DFT results

Sr2Zr7O16 in R-3
functional: rigid-ion Morse (force field)
average volume per atom: 13.1 Å³ per atom